When Mn2Fe2Ni (space group I4mm) (+1% uniaxial strain along [001], other dimensions held) is calculated with hybrid DFT (HSE06), the theoretical energy gap is 0.0 eV.
We ran hybrid DFT (HSE06) on Mg5CdO6 (space group P-6m2) (on the lattice of Mg5ZnO6) and found that its theoretical energy gap is 3.4 eV.
We ran M05 on Be2HgSSe2 (space group Cmc21) and found that its theoretical energy gap is 4.0 eV.
When Au2HgGeS2Te2 (space group Fmm2) is calculated with DFT (r2SCAN) (remark: doubtful: the gap is so narrow that the bands may be crossed or inverted), the theoretical energy gap is 0.0 eV.